DFT results

α-cristobalite SiO2(101) with 4.9 single silanols per nm², Hf atom (in C3H9HfO3; bonded to 3 O, and to 2 O of the surface) of the adsorbed product of the step O-H* + Hf(OMe)4 → O-Hf(OMe)3* + MeOH, coverage 0.61 per nm²
functional: r²SCAN on r²SCAN+rVV10 geometries
remark: the product may have lower forms
ground-state Bader charge of Hf: 2.60 e
Bader charge on core-ionised Hf, counting the hole's positive charge: 2.74 e
Bader electron gain ΔN of the adsorbate in response to core ionization (overestimates the transferred charge): 0.28

monoclinic HfO2 (space group P21/c), Al on Hf's site next to a vacancy of O, charge +1, on the O site with 3 Hf at 2.04 to 2.14 Å
functional: DFT (r2SCAN)
Bader atomic charge at a single Hf site (distance to defect centre: 3.1 Å): 2.60 e
Bader atomic charge at a single Hf site (distance to defect centre: 3.2 Å): 2.65 e
mean Bader charge on 2 O atoms at 3.3 Å from the defect centre: -1.33 e
Bader atomic charge at a single Hf site (distance to defect centre: 3.3 Å): 2.59 e
mean Bader charge on 3 O atoms at 3.6 Å from the defect centre: -1.32 e
Bader atomic charge at a single O site (distance to defect centre: 3.7 Å): -1.36 e

HZO (space group Pc, monoclinic), Oᵢ–Hᵢ pair, polar o-phase, (001) planes stacked Hf/Zr/Hf/Zr, q = -3
functional: DFT (r2SCAN)
Bader atomic charge at a single Hf site (distance to defect centre: 2.6 Å): 2.62 e
Bader atomic charge at a single O site (distance to defect centre: 2.7 Å): -1.33 e
Bader atomic charge at a single O site (distance to defect centre: 2.8 Å): -1.32 e
Bader atomic charge at a single Hf site (distance to defect centre: 2.8 Å): 2.60 e
Bader atomic charge at a single O site (distance to defect centre: 2.9 Å): -1.32 e
Bader atomic charge at a single O site (distance to defect centre: 3.2 Å): -1.31 e

clean (100)-oriented TiN surface, Hf atom (bonded to 4 N, and to N of the surface) of intact adsorbed Hf(NMe2)4, surface coverage 0.86 nm⁻²
functional: r²SCAN on r²SCAN+rVV10 geometries
ground-state Bader charge of Hf: 2.30 e
Bader charge on core-ionised Hf, counting the hole's positive charge: 2.05 e
Bader electron gain ΔN of the adsorbate in response to core ionization (overestimates the transferred charge): 1.02

hafnium silicate (space group I4₁/amd, tetragonal), Hᵢ, charge -1, atom: Hf with 8 O at 2.11 to 2.28 Å, 4.1 Å from the defect
functional: DFT (r2SCAN)
ground-state Bader charge of Hf: 2.72 e
change in Hf Bader charge relative to the perfect crystal: -0.02 e

RuAl (space group Pm-3m), Hf on Al's site at the antiphase boundary on (112), with a shift of 1/2[11-1], after sliding sideways from the ideal structure
functional: DFT (r2SCAN)
Bader charge on Hf at the site closest to the fault plane: 1.41 e
nearest-neighbour distance of Hf at the site closest to the fault plane: 2.584 Å
Q_Bader(Hf), far from the fault: 1.62 e
distance between Hf and its closest neighboring atom, far from the fault: 2.649 Å
relaxation volume far from the fault: 7.8 Å^3

H–Si(100)(2×1) with one Si–H bond per dimer atom, Hf atom (in HfI3; bonded to 3 I, and to Si of the surface) of the adsorbed product of the step Si-H* + HfI4 → Si-HfI3* + HI, surface coverage 0.85 nm⁻²
functional: r²SCAN on r²SCAN+rVV10 geometries
remark: the product may have lower forms; less sure, as electrons probably drifted into a level that the hole pulls down
Bader charge on core-ionised Hf, counting the hole's positive charge: 1.42 e
Bader electron gain ΔN of the adsorbate in response to core ionization (overestimates the transferred charge): 0.66

clean Si-Co-Si trilayer-terminated CoSi₂(111), Hf atom (bonded to 4 N, and to 3 Co of the surface) of intact adsorbed Hf(NEtMe)4, surface coverage 0.91 nm⁻²
functional: r²SCAN on r²SCAN+rVV10 geometries
ground-state Bader charge of Hf: 2.16 e
Bader charge on core-ionised Hf, counting the hole's positive charge: 1.85 e
Bader electron gain ΔN of the adsorbate in response to core ionization (overestimates the transferred charge): 1.08

TiN(001)/a-HfO₂/a-SiO₂/TiN(001) with 1.7 nm⁻² of excess O, Hf atom (bonded to 5 O at 2.02 to 2.19 Å, 1 F at 2.14 Å and 1 N at 2.19 Å; bonded to the added F; 2.2 Å into the amorphous HfO2 from the electrode's outer plane) at interstitial F (1.8 Å into the amorphous HfO2 from the electrode's outer plane) in a stack
functional: DFT (r2SCAN)
remark: one small model of the interface; includes a wider rearrangement of the stack
ground-state Bader charge of Hf: 2.66 e
number of extra electrons on the core-ionised atom in bands within approximately 1 eV of the Fermi level: 0.49

single Hf atom on freestanding pristine monolayer GaS, adatom at its binding site
functional: r²SCAN+rVV10
QTAIM charge of Hf: 0.82 e
Hirshfeld spin moment of Hf: 2.54 μB
net spin moment: 4 μB
minimum Hf–S distance: 2.66 Å

titanium disilicide (space group Fddd, orthorhombic), Hf_Ti at the (001) stacking fault, R = 1/4[110], b < a < c setting
functional: DFT (r2SCAN)
Bader charge on Hf at the site closest to the fault plane: 1.32 e
nearest-neighbour distance of Hf at the site closest to the fault plane: 2.619 Å
Q_Bader(Hf), far from the fault: 1.31 e
distance between Hf and its closest neighboring atom, far from the fault: 2.612 Å
relaxation volume far from the fault: 6.2 Å^3